Formula; Method; Surface coverage of O atoms [ML]
O-covered Ru(0001) prepared by dosing 4 L of O₂ at 200 K; kinetic Monte Carlo on the mean of r²SCAN and BEEF-vdW; 0.59